First-principles data

crystal & space group & functional & remark & result \\
\hline
Fe$_{7}$InMgS$_{32}$Sc$_{15}$ & R3m & r²SCAN & - & maximum magnetic moment on an individual atom 3.34 μB; magnetisation μ$_{0M}$ 0.04 T; min(E$_{non}$-FM) − E$_{FM}$ -12.4 meV per magnetic atom \\
Co$_{4}$Ge$_{2}$ScSi$_{2}$Zr$_{2}$ & Immm & r²SCAN & - & maximum magnetic moment on an individual atom 0.96 μB; magnetisation μ$_{0M}$ 0.00 T; magnitude of the spin polarisation of the Fermi-level density of states 0.00 %; min(E$_{non}$-FM) − E$_{FM}$ -7 meV per magnetic atom \\
Co2Ni8OsPt9 & I4/m & r²SCAN & - & maximum magnetic moment on an individual atom 2.23 μB; magnetisation μ$_{0M}$ 0.71 T; magnitude of the spin polarisation of the Fermi-level density of states 48 %; min(E$_{non}$-FM) − E$_{FM}$ 22 meV per magnetic atom \\
LiO$_{30}$Ti$_{12}$Zn$_{5}$ & Cm & r²SCAN & the magnetic order is undecided & maximum magnetic moment on an individual atom 0.11 μB; magnitude of the spin polarisation of the Fermi-level density of states 80 % \\
In$_{2}$OY$_{6}$ & Fm$\bar{3}$m & r²SCAN & the magnetic order is undecided & maximum magnetic moment on an individual atom 0.18 μB; magnetisation μ$_{0M}$ 0.18 T; magnitude of the spin polarisation of the Fermi-level density of states 62 %; min(E$_{non}$-FM) − E$_{FM}$ 1 meV per magnetic atom \\
CrMoO$_{12}$V$_{3}$ & C2 & r2SCAN+U & the magnetic order is undecided & maximum magnetic moment on an individual atom 2.38 μB; magnetisation μ$_{0M}$ 0.17 T; min(E$_{non}$-FM) − E$_{FM}$ 0.0 meV per magnetic atom \\
Au$_{6}$Ni$_{15}$Si & P3 & r²SCAN & the magnetic order is undecided & maximum magnetic moment on an individual atom 0.86 μB; magnetisation μ$_{0M}$ 0.40 T; magnitude of the spin polarisation of the Fermi-level density of states 61 %; min(E$_{non}$-FM) − E$_{FM}$ 1 meV per magnetic atom \\
Ni$_{9}$PtW$_{2}$ & I4/mmm & r²SCAN & - & maximum magnetic moment on an individual atom 0.77 μB; magnetisation μ$_{0M}$ 0.00 T; magnitude of the spin polarisation of the Fermi-level density of states 0.00 %; min(E$_{non}$-FM) − E$_{FM}$ -51 meV per magnetic atom \\